Task: estimate the r2SCAN result for a (11-20) slab of trigonal CsScCdBr6 (P312, no. 149) (thickness t = 10.5 Å) (remark: doubtful: it includes the strain energy of another functional's geometry).
Answer: surface energy σ 0.18 J/m2

Q: What does r²SCAN+rVV10 give for a Te(In) center in wolframite-type indium vanadate (P2/c, no. 13) (substitution level 1/4)?
A: The substitution energy is 2.68 eV.